First-principles data

compound; space group; theory; cell volume per atom [Å^3/atom]
tetragonal Cd4SSe2Te; P4mm, #99; r2SCAN meta-GGA; 24